formula & functional & remark & activation energy for adatom hopping along the easiest direction [eV] \\
\hline
individual Cu ad-atom on Cu(111) whose topmost layer has one in four atoms replaced by Ru & DFT (PBEsol) & not checked against measurements; the added element's arrangement is assumed & 0.138 \\